crystal & symmetry & system & functional & remark & net magnetization [Bohr magnetons per atom] \\
\hline
VGaO3 & P6_3/mmc, hexagonal & - & DFT-r2SCAN & - & 0.4 \\
MnPd10 & C2/m, monoclinic & (001) surface, slab thickness = 11.8 Å & DFT-r2SCAN & - & 0.7 \\
CsRbMn2Br6 & P-6m2, hexagonal & - & DFT-r2SCAN & not the ground state & 1.0 \\
V2Ti2O7 & P-1, triclinic & (010) surface, slab thickness = 10.0 Å & DFT-HSE06 & - & 0.4 \\
CrAl4 & - & (101) slab, film thickness ca. 12 Å, Miller indices {215} in the underlying tetragonal lattice, Au substitution at the outermost Al positions & HSEsol & - & 0.6 \\
wolframite-type FeMoO4 & - & (110) surface, slab thickness = 10.7 Å & DFT-PBEsol & - & 0.6 \\
YMnSiN & P4/nmm, tetragonal & (100) surface, slab thickness = 3.6 Å & vdW-DF2 & - & 0.0 \\
FeCo2Pt5Ni2 & P4/mmm, tetragonal & - & DFT-r2SCAN & - & 1.1 \\
MnSi2 & - & (001) film, about 15 Å thick, with Ge for the outermost Si & DFT-PBEsol & - & 0.1 \\
CrP4 & C2/c, monoclinic & (001) surface, slab thickness = 10.6 Å & DFT (LDA) & - & 0.1 \\
TlMnVCl6 & P312, trigonal & - & DFT-r2SCAN & - & 0.8 \\
HfMoZr6O16 & I222 & - & DFT (LDA) & - & 0.1 \\